Simulation summary

Formula, Symmetry, Theory, Resistivity ρa at T = 300 K [μΩ-cm], Resistivity ρc at T = 300 K [μΩ-cm]
YPt₂In, P6₃/mmc, PBEsol with spin–orbit coupling, 24, 35
Ti4C3N, R-3m, r²SCAN, 12, 20
GdCuAs₂, P4/nmm, GGA-PBEsol, 16, 370
NiAs-type ScTe, -, PBEsol with spin–orbit coupling, 55, 35
LaRu₃B₂, P6/mmm, r²SCAN, 44, 27
Ba₃Sc₂Cr₂As₂O₅, I4/mmm, GGA-PBEsol, 190, 22000
Sc₅SiSe₄, I4/m, r²SCAN, 33, 21
Mg₅PdAg₄, P4/mmm, r²SCAN, 4.3, 5.0